Compound & Symmetry & Method & Result \\
\hline
tetragonal NaP$_7$ & I4$_1$/acd, #142 & r2SCAN & mean Bader basin volume V$_{Bader}$ of Na 10.9 Å^3; mean Bader basin volume V$_{Bader}$ of P 24.8 Å^3 \\
orthorhombic Sc$_3$Pd$_4$Ge$_2$Si$_2$ & Immm, #71 & r2SCAN & mean Bader basin volume V$_{Bader}$ of Sc 11.3 Å^3; mean Bader basin volume V$_{Bader}$ of Pd 18.9 Å^3; mean Bader basin volume V$_{Bader}$ of Ge 22.3 Å^3; mean Bader basin volume V$_{Bader}$ of Si 13.8 Å^3 \\
tetragonal rubidium tetrafluoroaluminate & P4/mbm, #127 & r2SCAN & mean Bader basin volume V$_{Bader}$ of Rb 23.9 Å^3; mean Bader basin volume V$_{Bader}$ of Al 3.0 Å^3; mean Bader basin volume V$_{Bader}$ of F 13.8 Å^3 \\
La2Pd2Ge3 & Cmcm & r2SCAN & mean Bader basin volume V$_{Bader}$ of La 21.8 Å^3; mean Bader basin volume V$_{Bader}$ of Pd 19.8 Å^3; mean Bader basin volume V$_{Bader}$ of Ge 21.7 Å^3 \\